We ran r²SCAN and HSE06 on CaAuF4 [I4/mcm] and found that its highest polar longitudinal frequency is 503 cm-1.

We ran r2SCAN on RbPbIO6 [P6_322] and found that its highest polar longitudinal frequency is 686 cm-1.

We ran r2SCAN on SmSF [P4/nmm] and found that its highest polar longitudinal frequency is 417 cm-1.

When Cd2Ru2O7 [Fd-3m] is calculated with r²SCAN and HSE06, the highest polar longitudinal frequency is 762 cm-1.

We ran r²SCAN+U+rVV10 and HSE06 on FeSn2(BO3)2 [C2/m] and found that its highest polar longitudinal frequency is 1404 cm-1.

We ran r2SCAN on Ca2InAlO5 [Cmc2_1] and found that its highest polar longitudinal frequency is 784 cm-1.

We ran r²SCAN and r²SCAN+rVV10 on KBiSe2 [R-3m] and found that its highest polar longitudinal frequency is 194 cm-1.

We ran r²SCAN+U and HSE06 on Ba3YFe2O9 [P3m1] and found that its highest polar longitudinal frequency is 772 cm-1.

We ran r2SCAN on ZnMo2O7 [P2_1] and found that its highest polar longitudinal frequency is 1011 cm-1.

We ran r²SCAN+U and HSE06 on BaNiFeF7 [Cc] and found that its highest polar longitudinal frequency is 605 cm-1.

When Ba2CuO3 [Immm] is calculated with PBEsol+U, the highest polar longitudinal frequency is 521 cm-1.

We ran r²SCAN+U and HSE06 on PbNi3(P2O7)2 [P2_1/c] and found that its highest polar longitudinal frequency is 1223 cm-1.

When PdBr2 [C2/c] is calculated with r²SCAN and r²SCAN+rVV10, the highest polar longitudinal frequency is 264 cm-1.

When InGaCr2O6 [R3] is calculated with r²SCAN+U and HSE06, the highest polar longitudinal frequency is 711 cm-1.

We ran r²SCAN+U and HSE06 on Rb2KNiF6 [I4/mmm] (remark: has imaginary modes) and found that its highest polar longitudinal frequency is 672 cm-1.

When TlGaTe2 [I4/mcm] is calculated with r²SCAN and r²SCAN+rVV10, the highest polar longitudinal frequency is 209 cm-1.

We ran r²SCAN and r²SCAN+rVV10 on Cs2SiS3 [C2/m] and found that its highest polar longitudinal frequency is 618 cm-1.

When Ba3ZnO4 [R-3c] is calculated with r2SCAN, the highest polar longitudinal frequency is 590 cm-1.

We ran r²SCAN+U and HSE06 on GaCrSbO6 [P4_2nm] and found that its highest polar longitudinal frequency is 806 cm-1.

When AgCu2VSe4 [P-42m] is calculated with r2SCAN, the highest polar longitudinal frequency is 344 cm-1.

We ran r²SCAN and r²SCAN+rVV10 on Ag3VTe4 [P-43m] and found that its highest polar longitudinal frequency is 259 cm-1.

When CdCN2 [R-3m] is calculated with r2SCAN, the highest polar longitudinal frequency is 2218 cm-1.

When Cu2Ga2TeSe3 [C2] is calculated with r2SCAN, the highest polar longitudinal frequency is 253 cm-1.

When RbAuF4 [I4/mcm] is calculated with r2SCAN, the highest polar longitudinal frequency is 632 cm-1.